DFT results

Task: estimate the DFT (r2SCAN) result for Ge_Al⁰ (site 1 of 3) in Al5Ge in No. 65 (36-atom host supercell).
Answer: average outward displacement of the defect's nearest neighbors 0.027 Å and largest displacement of a host atom 0.091 Å

Task: estimate the r2SCAN+D3(BJ) result for V_I⁰ (site 1 of 2) in NbOBrI2 in No. 5 (30-atom host supercell).
Answer: average outward displacement of the defect's nearest neighbors 0.599 Å and largest displacement of a host atom 0.622 Å

Task: estimate the DFT (r2SCAN) result for V_Y⁰ in Zn4YCa in No. 71 (24-atom host supercell).
Answer: average outward displacement of the defect's nearest neighbors -0.015 Å and largest displacement of a host atom 0.089 Å

Q: What does DFT (r2SCAN) give for v_V⁰ (site 1 of 3) in V10Si6C in No. 162 (34-atom host supercell)?
A: The average outward displacement of the defect's nearest neighbors is -0.086 Å and the largest displacement of a host atom is 0.105 Å.

Task: estimate the DFT-PBEsol result for V_Nb⁰ in Co5MoWNb in No. 38 (32-atom host supercell).
Answer: average outward displacement of the defect's nearest neighbors -0.079 Å and largest displacement of a host atom 0.326 Å

Task: estimate the DFT (r2SCAN) result for V_In⁰ in InOsBa2O6 in No. 225 (40-atom host supercell) (remark: not the ground state).
Answer: average outward displacement of the defect's nearest neighbors 0.117 Å and largest displacement of a host atom 0.117 Å

Task: estimate the DFT (r2SCAN) result for a neutral Se vacancy (3-fold site) in In5Se8 in I-4m2 (26-atom cell).
Answer: average outward displacement of the defect's nearest neighbors 0.404 Å and largest displacement of a host atom 0.673 Å

Q: What does hybrid DFT (HSE06) give for a neutral As-on-P antisite (site 1 of 2) in In2PAs in Cm (32-atom cell)?
A: The average outward displacement of the defect's nearest neighbors is 0.062 Å and the largest displacement of a host atom is 0.063 Å.

Q: What does DFT (r2SCAN) give for Co_Nb⁰ (next to 12 Co and 4 Nb) in Co8Nb3Ta in No. 156 (36-atom host supercell)?
A: The average outward displacement of the defect's nearest neighbors is -0.044 Å and the largest displacement of a host atom is 0.147 Å.

Task: estimate the DFT (r2SCAN) result for a neutral N vacancy (next to 4 Sc and 2 Zr) in ZrSc3N4 in Pm-3m (32-atom cell).
Answer: average outward displacement of the defect's nearest neighbors 0.077 Å and largest displacement of a host atom 0.097 Å

Q: What does DFT (r2SCAN) give for V_Pt⁰ (next to 6 Cu and 6 Pt) in Cu2Pt3 in No. 83 (30-atom host supercell)?
A: The average outward displacement of the defect's nearest neighbors is -0.049 Å and the largest displacement of a host atom is 0.104 Å.

Task: estimate the DFT (r2SCAN) result for a neutral Ca vacancy (site 1 of 3) in Ca5CoO6 in C2/m (36-atom cell).
Answer: average outward displacement of the defect's nearest neighbors 0.218 Å and largest displacement of a host atom 0.406 Å